formula & space group & functional & formation energy from the elements [eV per atom] \\
\hline
Mo1 N10 Ti9 & P4/m & r²SCAN & -1.78 \\
Bi4 Mg1 S7 & P$\bar{3}$m1 & r2SCAN+rVV10 & -0.62 \\
B1 N1 Ti2 & P6$_{3}$/mmc & r²SCAN & -1.43 \\
As1 Ga1 Li4 S8 Zn2 & C2 & r2SCAN+rVV10 & -0.98 \\